According to DFT-LDA, a neutral Sb vacancy (VSb) (next to 1 Ga and 3 In) in In2GaAs2Sb [#1] (36-atom simulation cell) has a theoretical gap between filled and empty levels of 0.000 eV. According to PBEsol+D3, a neutral In vacancy (site 1 of 2) in In3Ga5Sb8 [P-4m2] (32-atom cell) has a theoretical gap between filled and empty levels of 0.000 eV. At the r2SCAN+D3(BJ) level, Nb6CS7 [#1] (middle one of the dopant pairs) shows a theoretical gap between filled and empty levels of 0.000 eV. According to r2SCAN+D3(BJ)-ATM, a neutral F interstitial defect (F_i) in Li4Mg2SiGe [#35] (32-atom simulation cell) has a theoretical gap between filled and empty levels of 0.000 eV. At the HSE06 hybrid DFT level, Pb substituting for Al (PbAl) in LiZn2AlO4 [#121] (1-in-5 replacement) shows a theoretical gap between filled and empty levels of 0.929 eV, a net spin moment of the cell of 1 μB and a largest spin moment on one atom of 0.172 μB. At the optB88-vdW level, Ga substituting for Pb (site 2 of 3) in Pb4SeTe3 [Pmmm] (1 in 16) shows a theoretical gap between filled and empty levels of 0.000 eV. According to vdW-DF2, In3P2Sb [P21] has a theoretical gap between filled and empty levels of 0.000 eV. At the HSE06 hybrid DFT level, a neutral Th vacancy in ThCoSb [F-43m] (48-atom cell) shows a theoretical gap between filled and empty levels of 0.476 eV, a net spin moment of the cell of 4 μB and a largest spin moment on one atom of 1.461 μB. According to optPBE-vdW, Zn substituting for Li (ZnLi) in LiMnO2 [#70] (1-in-8 replacement) has a theoretical gap between filled and empty levels of 0.275 eV. According to HSE06 hybrid DFT, Fe substituting for vanadium (Fe_V) in VPO4F [#15] (1-in-4 replacement) has a theoretical gap between filled and empty levels of 1.344 eV, a net spin moment of the cell of 7 μB and a largest spin moment on one atom of 4.308 μB. According to vdW-DF3-opt1, Si substituting for P (SiP) (site 3 of 3) in SrPt4P6 [#15] (1-in-24 replacement) has a theoretical gap between filled and empty levels of 0.000 eV. According to DFT-LDA, Mo substituting for Mn (MoMn) in β-Mn3Al9Si (1-in-6 replacement) (remark: doubtful: the moment doesn't fit the electron count, so bands are partly filled on this k-mesh) has a theoretical gap between filled and empty levels of 0.000 eV. At the HSE06 hybrid DFT level, Al substituting for In (AlIn) in YCu4In [#216] (1-in-4 replacement) shows a theoretical gap between filled and empty levels of 0.000 eV. At the DD-r2SCANH level, Cl substituting for Te (ClTe) in ordered MoSe1.5Te0.5 [#187] (1-in-6 replacement) shows a theoretical gap between filled and empty levels of 0.000 eV and a largest spin moment on one atom of 0.179 μB. At the rVV10 level, As substituting for S (site 3 of 4) in Sn5S8Se2 [P-3m1] (1 in 24) shows a theoretical gap between filled and empty levels of 0.000 eV. According to GGA-PBEsol, Cu2CoSnSe4 [#121] has a theoretical gap between filled and empty levels of 0.000 eV.